| compound | symmetry | theory | result |
|---|---|---|---|
| SrP$_{3}$N$_{6}$H | P2$_{1}$/c, no. 14 | r²SCAN | electric field gradient V$_{zz}$ at Sr 5.68 ×10²¹ V/m²; asymmetry parameter of the electric field gradient at Sr 0.42; Sr NQCC (absolute value) 41.9 MHz; highest NQR transition frequency for Sr 6.88 MHz; electric field gradient V$_{zz}$ at H 3.12 ×10²¹ V/m²; asymmetry parameter of the electric field gradient at H 0.18 |
| YPtCuAl$_{2}$ | I4mm, no. 107 | r²SCAN | electric field gradient V$_{zz}$ at Y 7.23 ×10²¹ V/m²; asymmetry parameter of the electric field gradient at Y 0.00; electric field gradient V$_{zz}$ at Cu -1.68 ×10²¹ V/m²; asymmetry parameter of the electric field gradient at Cu 0.00; Cu NQCC (absolute value) 8.95 MHz; highest NQR transition frequency for Cu 4.47 MHz |